a bilayer of MoSiGeN4 (N-Si-N-Mo-N-Ge-N from the bottom) on WSi2N4 in AbBcBbA BcCaCcB stacking (site letters run upward, cations lowercase and anions uppercase, layers constrained to equal in-plane lattice constants) was studied in LDA (remark: not checked against measurements), where its perpendicular distance between facing atomic planes of neighbouring layers equals 2.991 Å, its Δφ (electrostatic potential in vacuum, above minus below) equals -410.5 mV, its interlayer shear mode of rigid layers equals 15.2 cm⁻¹ and its interlayer breathing mode of rigid layers equals 24.7 cm⁻¹.
Within r²SCAN, a Zn atom (bonded to 4 O; 3.86 Å from the defect) at an O vacancy (charge 0; the missing O was bonded to 3 In; nearest metals In at 1.3 Å, In at 1.7 Å, In at 3.4 Å, Zn at 3.5 Å and In at 3.5 Å) in amorphous In-Zn oxide (In:Zn = 2:1) (remark: not checked against measurements; a learned potential made the glass; the structure isn't a minimum in HSE06; it may ionize in a larger cell; includes a lasting rearrangement of the glass; with the core hole its sign may differ) is found to have a ΔE_B(Zn 1s, initial state) with respect to the pristine-film Zn average of 0.29 eV and an initial-state Zn 1s core-level binding energy shift relative to the same atom in the defect-free structure of 0.02 eV.
The reaction SiH2Cl2 → SiH2Cl* + Cl* (dissociative adsorption) on bare Ni(111) surface (0.83 nm² supercell) was studied in r²SCAN+rVV10 (remark: not checked against measurements), where its product energy referenced to the separated reactants equals -2.59 eV.
Within HSE06 on r²SCAN+rVV10 geometries, a bilayer of HfSSe (Se-Hf-S from the bottom) on HfS2 in AbC AcB stacking (sites lettered from the bottom, anions in capitals, strained to a common lattice) (remark: not checked against measurements) is found to have a theoretical band gap E_g of 1.41 eV.
Within LC-ωPBE-D3(BJ)/SMD//B3LYP-D4, the aqueous reaction with reactants H₂O and SiF₂(OH)(GeH₃) and products SiF₂(OH)₂ and GeH₄ (solutes in molecular (undissociated) form, 1 M in pure water, implicit solvation only) (remark: checked against only a few measurements) is found to have a Gibbs free energy change for the reaction at 25 °C of -99.6 kJ mol⁻¹.
Within PBEsol, the band of the symmetric C-H stretch of CH3 bonded to Si (the lower in wavenumber of 2 such; one mode per cell) at the reacting site after the step O-H* + HfCl4 → O-HfCl3* + HCl on (101) face of α-cristobalite SiO₂ bearing 2.4 –OSi(CH3)3 and 2.4 –OH groups per square nanometer (1.6 nm² surface cell) (remark: one of several forms of this termination; the product may have lower forms) is found to have an average interatomic distance in the bonds that stretch of 1.112 Å.
Within optB88-vdW//rev-vdW-DF2, Si₂Cl₆ on Si-terminated CoSi₂(111) with 0.7 iPr-DAD nm⁻² preadsorbed (1.49 nm² cell, iPr-dad: 1,4-diisopropyl-1,4-diazabutadiene) (remark: the same calculation in rev-vdW-DF2 missed its lab check on clean surfaces; the clean surface's cell may differ in width) is found to have a shift in adsorption energy vs. the clean surface (positive if weaker) of -0.26 eV.
atomic H adsorbed on Al/Ni-terminated NiAl(110) precovered with 1.2 iPr-dad per nm² (1.64 nm² cell, iPr-dad: 1,4-diisopropyl-1,4-diazabutadiene) was studied in optB88-vdW//rev-vdW-DF2 (remark: the same calculation in rev-vdW-DF2 missed its lab check on clean surfaces; the clean surface's cell may differ in width), where its shift in adsorption energy vs. the clean surface (positive if weaker) equals 0.01 eV.
A surface N atom (bonded to 3 Ga, and to O of the adsorbate; 0.2 Å below the adsorbate-free surface's top heavy atom) beside adsorbed atomic O on bare GaN(10-10) (coverage 1.01 per nm²) was studied in HSE06 ΔSCF on r²SCAN+rVV10 geometries (remark: its lab check passed, but had no case like this), where its N 1s core-level binding energy (CLBE, from the surface's pre-adsorption vacuum level, aligned to one measured peak) equals 402.65 eV and its N 1s relative binding energy (substrate line set to zero) equals 0.86 eV.
a bilayer of H-MoSTe (S-Mo-Te from the bottom) in AbA AbA stacking (sites lettered from the bottom, anions in capitals) was studied in r²SCAN+rVV10 (remark: not checked against measurements; rough, as the gap is nearly or fully closed), where its energy relative to AbA BcB stacking equals 82.91 meV per unit cell, its perpendicular distance between facing atomic planes of neighbouring layers equals 3.917 Å and its Δφ (electrostatic potential in vacuum, above minus below) equals 2612.7 mV.
Within r²SCAN ΔSCF on r²SCAN+rVV10 geometries, a Cl atom (bonded to B, and to Hf of the surface) of intact adsorbed BCl3 on hydroxylated monoclinic HfO₂(001) surface (7.6 bridging OH/nm²) (coverage 0.95 × 10¹⁴ cm⁻²) (remark: its lab check passed, but had no case like this) is found to have a Cl 2p3/2 core-level binding energy (CLBE, from the surface's pre-adsorption vacuum level, aligned to one measured peak) of 204.38 eV.
The Sn_Hf defect in zircon-type HfSiO₄ (overall spin moment 1 μB when the defect charge is +1, 0 μB when it is 0) was studied in HISS, where its mass-weighted structural difference ΔQ = (Σ m_i ΔR_i²)^½ between charge states +1 and 0 equals 3.58 amu^½ Å and its max. atomic displacement, +1/0 equals 0.34 Å.